Formula & Space group & Functional & Formation enthalpy [eV per atom] \\
\hline
Cs2AgVBr6 & Fm-3m, #225 & r²SCAN+U+rVV10 & -1.38 \\
Ag2CuMnCl6 & R3, #146 & r²SCAN+U+rVV10 & -0.88 \\
Cs2Li2NpS4 & C2/m, #12 & r²SCAN+rVV10 & -1.70 \\
LaCeBr6 & Amm2, #38 & r²SCAN+rVV10 & -2.23 \\
Ba2La3Ti2Nb2O15 & P-3c1, #165 & r²SCAN+U & -3.50 \\
CaPd7Te2 & I4/mmm, #139 & r²SCAN & -0.39 \\
Na4Sc3CrTe8 & R-3m & r²SCAN+rVV10 & -1.23 \\
Mg2TaNi3Bi3 & Cc, #9 & r²SCAN & -0.18 \\
PbGa2HfCl8 & P2/m, #10 & r²SCAN+rVV10 & -1.49 \\
K2BiInBr6 & R3, #146 & r²SCAN+rVV10 & -1.26 \\
TlMnF4·H2O & C2/c, #15 & r²SCAN+U & -2.08 \\
CaCuZn11 & C2/m, #12 & r²SCAN & -0.16 \\
K2LiCu2Cl6 & C2/m, #12 & r²SCAN+U+rVV10 & -1.47 \\
Na4PuSb3Te8 & R-3m & r²SCAN+rVV10 & -0.73 \\
Ca3Ni8Cu & R-3m & r²SCAN & -0.12 \\
C8H18N12 & P-1, #2 & r²SCAN+rVV10 & -0.04 \\